DFT results

| crystal | system | theory | remark | result |
|---|---|---|---|---|
| pristine RuAl(110) | F atom (bonded to C; one of 6 alike) of intact adsorbed hexafluorobutadiene, coverage 1.00 per nm² | RPBE ΔSCF on r2SCAN+rVV10 geometries | its lab check passed, but had no case like this; at best metastable, as a reacted form is lower | F 1s binding energy (referenced to the Fermi level, calibrated to one measured line) 685.92 eV |
| clean Mo(110) surface | reaction Mo(CO)6 → Mo(CO)5* + CO* at a full inhibitor layer of butylphosphonic acid (bound by BuPO3H2 → PC4H10O3* + ½ H2; 5.9 per nm²), less one molecule per cell,, 1.54 nm² cell, gas at 10 Pa | transition-state theory on r2SCAN+rVV10 | not checked against measurements; from a constrained structure, not a true saddle; the reference layer relaxed to a lower form; with estimated vibrations | log10(A / s⁻¹) for the reaction from the adsorbed state at 250 °C 9.0; log10 of the rate constant from the adsorbed state in s⁻¹ at 250 °C -57.3 |
| 3-layer stack of BN in Ab Ca Ac stacking | sites lettered from the bottom, anions in capitals | rev-vdW-DF2 with spin-orbit coupling | not checked against measurements | proportion of the conduction-band-edge state localised in layer 2 from the bottom 48 %; proportion of the conduction-band-edge state localised in layer 3 from the bottom 22 % |
| an extra H atom in amorphous WSi2 | mean over cells, at the most stable site | DFT-r2SCAN | a learned potential made the glass | distance from H to the nearest host atom 1.79 Å; coordination number of H 1.7 |
| gaseous WCl5(OH2) | name: aquapentachlorotungsten | ωB97M-V//ωB97X-D3(BJ) | a structure keeps a stray imaginary mode | E(cation, optimized) − E(cation, neutral geometry) -0.26 eV |
| adlayer of atomic H on Al/Cu-terminated θ-CuAl2(101) | 1.41 nm² cell | rev-vdW-DF2 | - | work function at an adsorbate density of 0.7 nm⁻² 4.59 eV; mean net charge per adsorbate from Bader analysis, coverage 0.7 per nm² -0.59 e; work function at an adsorbate density of 4.3 nm⁻² 4.51 eV; mean net charge per adsorbate from Bader analysis, coverage 4.3 per nm² -0.59 e; work function at an adsorbate density of 6.4 nm⁻² 4.44 eV; mean net charge per adsorbate from Bader analysis, coverage 6.4 per nm² -0.59 e |
| NH* → H* + N* step on silicon-terminated C54-TiSi2(111) | - | rev-vdW-DF2 | - | N-H bond length in the transition state (breaking bond) 1.40 Å; transition-state imaginary-mode wavenumber with immobile slab atoms, sign dropped 1379 1/cm; net charge on the adsorbate at the saddle point (Bader partitioning) -1.89 e; zero-point energy contribution to the forward activation barrier -0.20 eV |
| Si(100)-(2×1), with one OH and one H on each dimer, and every OH on the same side of the row | surface Si atom (bonded to 3 Si, and to Cl of the adsorbate; 1.6 Å below the adsorbate-free surface's top heavy atom) beside reacted BCl3 (split into BCl2HO (with OH from the slab, with no bond to the surface) and Cl (on Si)), coverage 0.85 per nm² | r2SCAN ΔSCF on r2SCAN+rVV10 geometries | its lab check passed, but had no case like this; other products may be lower | Si 2p3/2 XPS binding energy referred to the vacuum level of the surface before adsorption and calibrated to a single measured peak 104.64 eV; Si 2p3/2 CLS relative to the substrate component 1.07 eV; Si 2p3/2 CLS in the initial-state approximation, relative to the substrate peak 0.84 eV; final-state relaxation term in BE(Si 2p3/2) − BE(substrate Si 2p3/2) 0.23 eV |